Computed values

With PBEsol, we obtain for MgTe3 (P-421m) (remark: without LO-TO splitting) a highest-frequency Γ mode without LO–TO splitting of 235 cm⁻¹.
Calculations on ordered Hg0.5Cd0.5Se (P3m1) (at 2 GPa) with Stillinger-Weber (force field) (remark: without LO-TO splitting) yield a highest-frequency Γ mode without LO–TO splitting of 257 cm⁻¹.